PBE predicts that Cd₂OTe (space group P3m1) (under 1 GPa pressure) has a ΔV/V0 of -2.109 %.
PBE predicts that C₂NbTi (space group P4/mmm) (cell parameters taken from HfTiC₂) has a DOS near EF (about ±0.2 eV) of 0.354 states/eV per atom, an average vF of 5.986 10⁵ m/s, an intraband plasma frequency ωp (isotropic average) of 5.556 eV, a Drude plasma frequency for light polarized in the basal plane of 5.495 eV, a bare c-axis plasma frequency ωp,c of 5.678 eV and a ρ × λ (directional average) of 10.12 10⁻¹⁶ Ω m².
PBE predicts that Al₂BGaN₄ (space group Aem2) has an energy per atom referenced to the I4̄ atomic arrangement of 1.191 meV/atom.
r²SCAN+D4 predicts that In3GaSe4 (space group Pm) has a theoretical band gap of 0.73 eV.
PBEsol predicts that ordered Mg₀.₁Cd₀.₁Zn₀.₈Se (space group P3m1) (under biaxial strain of +3% in the (101̄0) plane) has an average electron effective mass of 0.09 m₀.
PET-MAD-S 1.6 (machine-learned potential) predicts that GeHf5N8 (space group Pm) has a lowest ω_opt(Γ) (< 0 if imaginary) of 54.77 cm-1.
LDA gives Al₂P₇Sc₅ (space group C2/m) a DOS near EF (about ±0.4 eV) of 0.177 states/eV per atom.
rev-vdW-DF2 predicts that ordered TiS₀.₂₅Te₁.₇₅ (space group Pm) has a mean bond length between the Ti site and its 6 nearest neighbours of 2.746 angstrom.
RPBE gives TiP (space group P63/mmc) (remark: doubtful: it includes the strain energy of another functional's geometry) a formation energy from the elements of -1.18 eV atom⁻¹. Experimentally, TiP (P63/mmc) has a formation enthalpy of -283 kJ/mol (hexagonal, 298 K).
PBE gives Fe₄Ni (space group I4/mmm) a cell parameter a of 2.456 angstrom, a c of 19.14 angstrom, a volumetric mass density of 8.114 g cm⁻³ and a mean NN distance of 2.456 angstrom.
PBE gives HfO₉Sr₃Zr₂ (space group P3̄m1) an average electron effective mass of 0.51 m₀.
PBEsol gives O₈Si₂TaY (space group I4̄m2) an average electron effective mass of 1.85 m₀.
HSE06@PBE gives Sr2GaTaO6 (space group Fm-3m) (+1% biaxial strain in the (110) plane) a theoretical band gap of 5.77 eV.
PBE+rVV10L predicts that Pd (space group Im-3m) has a DOS near EF (about ±0.2 eV) of 1.312 states/eV per atom and an average vF of 4.664 10⁵ m/s.
LDA gives ordered WSe₀.₂₅S₁.₇₅ (space group R3m) a theoretical minimum direct energy gap of 1.595 eV.
PBE gives ordered Zn₀.₅Cd₀.₅SnO₃ (space group R3) a theoretical minimum direct energy gap of 1.394 eV.